Computed values

With DFT-r2SCAN, we obtain for ReNa2H9 (Pnma) a hole mass along the b-axis of 4.3 m_e, a hole mass along the a-axis of 5.3 m_e and a hole effective mass along the c axis of 15 m_e.
With r²SCAN+rVV10, we obtain for CuS6Br2 (P-1) a net spin moment of 0.00 μ_B/atom.
Calculations on PuCaNa2O4 (P2/m) with DFT-r2SCAN yield a Pu-projected spin moment magnitude from a calculation with spin-orbit coupling of 3.34 μB.
Calculations on the 155Gd Mössbauer effect in Ni13Gd3B2 (P6/mmm) with DFT-r2SCAN yield an average isomer shift relative to the SmPd3 source of 0.22 mm/s.